{"compound": "a-Ga₀.₈Hf₀.₂O₁.₆/Ge", "method": "dielectric-dependent PBE0", "remark": "a learned potential made the glass; this method failed its lab check", "calculated dielectric film band gap (Eg) [eV]": 5.076}
{"compound": "a-Nd₀.₉La₀.₁O₁.₅/4H-SiC", "method": "dielectric-dependent PBE0", "remark": "a learned potential made the glass; 4f levels left out", "calculated dielectric film band gap (Eg) [eV]": 4.944}